crystal	symmetry	case	theory	remark	result
magnesium zinc cadmium sulfide Mg2ZnCdS4	Cm	-	SG4	doubtful: it includes the strain energy of another functional's geometry	E_mix (ref. MgCdS2 and MgZnS2, both Cm) 1.877 meV per atom
2H-NbSe2	-	I_Se center, sublattice concentration 1/16	r²SCAN+D3(BJ)	doubtful: the cells may differ in a second way, such as a distortion that only some of them made, so their differences needn't come from the stated change	near-Fermi-level density of states (DOS, window half-width ≈ 0.4 eV) 0.565 states/eV per atom
thortveitite-type Sc2Ge2O7 (110) surface	-	d_slab = 15.4 Å	PBEsol	-	γ_surf 0.9 J m⁻²
Sc3AlN2	P63/mmc	neutral N vacancy, 48-atom cell, from the pure elements	r²SCAN+D3(BJ)-ATM	-	defect formation energy 5.1 eV